Calculated properties

Q: What does B3LYP-D4/C-PCM give for the third transition state in the aqueous cleavage of the Si-Ge bond of Si(GeH3)(OH)2-GeH3 (a cluster model of SiGe) by HF2⁻ (4 further explicit waters, etchant at 1 mol/L, associative path; at this point: 2 H transfers)?
A: The length of the Si–Ge bond to the leaving group is 4.156 Å and the modulus of the imaginary frequency ωi is 1317 1/cm.

Q: What does B3LYP-D4/C-PCM give for the first transition state in the aqueous cleavage of the Si-Ge bond of Si(OH)2F-GeH3 (a cluster model of SiGe) by HF2⁻ (3 further explicit waters, etchant at 1 mol/L, associative path; at this point: Si-F forms)?
A: The length of the Si–Ge bond to the leaving group is 2.378 Å, the modulus of the imaginary frequency ωi is 125 1/cm, the internuclear distance of the nascent Si–F bond is 2.349 Å and the angle between the incoming and leaving groups at the reaction center is 79 deg.

Q: What does B3LYP-D4/C-PCM give for the SiH₂(GeH₃)-GeH₃ SiGe cluster at the second transition state of aqueous HO₂⁻ oxidation of its Si-Ge bond (2 further explicit waters, etchant at 1 mol/L, multistep oxidation; at this point: Ge-O forms, Si-Ge breaks, O-O breaks and H transfer)?
A: The length of the Si–Ge bond to the leaving group is 2.573 Å and the modulus of the imaginary frequency ωi is 388 1/cm.

Task: estimate the B3LYP-D4/C-PCM result for the second intermediate in the aqueous cleavage of the Si-Ge bond of Si(GeH3)(OH)2-GeH3 (a cluster model of SiGe) by OH⁻ (no further explicit waters, etchant at 1 mol/L, associative path; at this point: with the bond broken and a new group on the center).
Answer: length of the Si–Ge bond to the leaving group 3.862 Å